Calculated properties

PBEsol predicts that Ni3Sb (P63/mmc) has an intrinsic resistivity at 300 K of 16.8 μΩ cm.
PBEsol gives NiZrHf2 (No. 123) an intrinsic resistivity at 300 K of 34.6 μΩ cm.
r²SCAN gives InCdLi2 (No. 216) (cell parameters taken from Li2IrIn) an intrinsic resistivity at 300 K of 5.1 μΩ cm.
r²SCAN gives AlZr2Hf (No. 139) an intrinsic resistivity at 300 K of 40.8 μΩ cm.
r²SCAN gives Cu4Au2Pt (No. 139) an intrinsic resistivity at 300 K of 6.0 μΩ cm.
PBEsol gives β-Sn (No. 141) (+2.4% biaxial (100) strain at constant perpendicular cell length) an intrinsic resistivity at 300 K of 13.2 μΩ cm. In the lab, unstrained Sn (β (white tin), I41/amd) shows a resistivity of 11 μΩ cm (273 K).
PBEsol predicts that Al2ZnAgLa (No. 119) has an intrinsic resistivity at 300 K of 16.4 μΩ cm.
r²SCAN predicts that MgZr3Ir2NiAl2 (Amm2) has an intrinsic resistivity at 300 K of 51.0 μΩ cm.
PBEsol predicts that CuNiRuNb (No. 47) has an intrinsic resistivity at 300 K of 12.3 μΩ cm.
PBEsol gives W3Ta2Zr (No. 10) (cell parameters taken from TiTa2W3) an intrinsic resistivity at 300 K of 14.5 μΩ cm.
PBEsol predicts that Nb2Mo2CN3 (P2/m) has an intrinsic resistivity at 300 K of 17.3 μΩ cm.
PBEsol predicts that Zr2WHfC4 (No. 47) (cell parameters taken from HfWTi2C4) has an intrinsic resistivity at 300 K of 19.0 μΩ cm.
r²SCAN gives PdHfGe (No. 186) (remark: doubtful) an intrinsic resistivity at 300 K of 60.9 μΩ cm.
PBEsol predicts that Cu3Si (No. 221) (cell parameters taken from Ni3Si) has an intrinsic resistivity at 300 K of 3.4 μΩ cm. Experimentally, Cu3Si (phase not stated) has a resistivity of 53 μΩ cm (film, 293 K).
r²SCAN predicts that Ni2TaLaGe2 (No. 164) has an intrinsic resistivity at 300 K of 69.2 μΩ cm.
r²SCAN predicts that VTiNbSi6 (No. 42) has an intrinsic resistivity at 300 K of 27.2 μΩ cm.
r²SCAN gives Ta4WNb (P4/mmm) an intrinsic resistivity at 300 K of 15.6 μΩ cm.
r²SCAN predicts that SnZn2Ti2 (No. 65) has an intrinsic resistivity at 300 K of 50.6 μΩ cm.
r²SCAN gives Zr2AlC MAX phase (P63/mmc) an intrinsic resistivity at 300 K of 22.8 μΩ cm.
PBEsol gives AuPdYMg (No. 216) (remark: doubtful: two programs disagree under PBEsol) an intrinsic resistivity at 300 K of 20.2 μΩ cm.
PBEsol predicts that AlV (No. 65) has an intrinsic resistivity at 300 K of 13.0 μΩ cm.
r²SCAN gives CuAgAu (No. 107) an intrinsic resistivity at 300 K of 3.3 μΩ cm.
r²SCAN gives Cu3PdLa2 (No. 25) an intrinsic resistivity at 300 K of 32.5 μΩ cm.
r²SCAN predicts that Ta3Ru (Immm) has an intrinsic resistivity at 300 K of 11.2 μΩ cm.